Calculated properties

crystal	symmetry	functional	result
marcasite-type OsAs$_2$	-	Slack's formula on r²SCAN's elastic constants	κ$_L$ (Slack, 300 K) 49.5 W m-1 K-1
Tl3GaF6	Fm-3m	r2SCAN	heat of formation -2.33 eV per atom